Calculated properties

## Mo<sub>5</sub>B<sub>2</sub>Si (#140)
r²SCAN results
density of states within about 0.4 eV of the Fermi energy: 0.580 states/eV per atom

## hafnium tantalum niobium carbide (HfTaNb<sub>2</sub>C<sub>4</sub>) (#12), -3% (001) biaxial strain
MACE-MPA-0 (machine-learned potential) results
strain energy per atom: 47.77 meV/atom
⟨σ<sub>∥</sub>⟩ (tension positive): -22.99 GPa

## MnVAsBi (P3m1), on the lattice of MnVAsSb
GGA-PBEsol results
density of states within about 0.2 eV of the Fermi energy: 0.652 states/eV per atom
Fermi velocity averaged over the Fermi surface: 2.286 10⁵ m/s
spin polarization ratio near the Fermi energy: 4.89 %
max. atomic spin moment m<sub>s</sub>: 2.700 Bohr magnetons

## Pb2ZrSnO6 (Pmm2)
GGA-PBE results
largest Zr–ligand distance in the first coordination shell: 2.264 Å

## Zr3SiO8 (Pmm2)
MACE-MPA-0 (machine-learned potential) results
volume per atom: 11 Å^3/atom

## tantalum tungsten molybdenum sulfide (Ta<sub>2</sub>WMoS<sub>8</sub>) (#8), +0.8% (001) biaxial strain
PBE+D3(BJ) results
theoretical band gap: 0.0 eV

## Na2TaNbO6 (P4/mmm)
GGA-PBE results
mass density: 5.488 g/cm³
average nearest-neighbor distance: 2.149 Å
unit-cell edge length a: 3.977 Å
c-axis length: 7.954 Å
smallest separation between any niobium atom and another atom: 1.985 Å

## TiSiC<sub>2</sub> (#186)
HSEsol results
theoretical band gap: 1.9 eV